Calculated properties

Ge6 Si1 Sn5 (space group #156), -1% biaxial strain parallel to (11-20); SevenNet-0+D3(BJ) (machine-learned potential); E_strained − E_unstrained 0.975 meV/atom; average in-plane stress (tensile positive) -0.573 GPa
CuPt-ordered InP0.5As0.5, uniaxial [0001] strain of +1%; HSE03; calculated electronic band gap 0.62 eV